First-principles data

Calculations on ordered Mo0.75W0.25Te2 [Pm] with HSE06+D3(BJ) (remark: doubtful: the cell's symmetry or starting geometry may have kept it from a lower structure) yield a formation energy referenced to the P21/m phases of MoTe2 and WTe2 of -0.141 meV/atom.